With r²SCAN+rVV10, we obtain for the reaction O-H* + VO(OiPr)3 → O-VO(OiPr)2* + iPrOH (first ligand exchange) on hydroxylated α-Al2O3(0001) with 15.3 bridging OH/nm² (periodic surface cell, 1.37 nm²) a length of the newly formed V-O bond in the product of 1.74 Å.